Calculated properties

According to DFT (r2SCAN), the Ho6BiO12 (0001) surface (R-3) has a WF of 6.35 eV.